Calculated properties

DFT (LDA) run on rhombohedral Ge2InSbTe5 in R3m (remark: doubtful: it includes the strain energy of another functional's geometry) finished: formation energy from the elements = -0.11 eV per atom
MACE-MPA-0 (machine-learned potential) run on trigonal Sr3GeTe in P3m1 finished: formation energy from the elements = -0.83 eV per atom
PET-OMAD-S (machine-learned potential) run on monoclinic PdPtGe in Pm finished: formation energy from the elements = -0.49 eV per atom
DFT-PBEsol run on orthorhombic W2Co2CS in Pmn2_1 (remark: doubtful: it includes the strain energy of another functional's geometry) finished: formation energy from the elements = 0.07 eV per atom
DFT-PBEsol run on cubic Ni2MnHg in Fm-3m finished: formation energy from the elements = 0.11 eV per atom
DFT-r2SCAN run on triclinic GeSSe in P1 (remark: doubtful: it includes the strain energy of another functional's geometry) finished: formation energy from the elements = -0.33 eV per atom
RPBE run on orthorhombic TiWSi4 in Amm2 (remark: doubtful: it includes the strain energy of another functional's geometry) finished: formation energy from the elements = -0.18 eV per atom
PET-OMat-S (machine-learned potential) run on C15 HfNi2 in Fd-3m finished: formation energy from the elements = -0.48 eV per atom
DFT-r2SCAN run on CoSb6Te2 in P-62m finished: formation energy from the elements = 0.28 eV per atom
DFT-PBE run on monoclinic CsSbO2 in C2/c (remark: doubtful: it includes the strain energy of another functional's geometry) finished: formation energy from the elements = -1.49 eV per atom
rev-vdW-DF2 run on hexagonal TaSnSe4 in P-6m2 finished: formation energy from the elements = -0.39 eV per atom
DFT-PBE run on Co4InP10 in R3m finished: formation energy from the elements = -0.07 eV per atom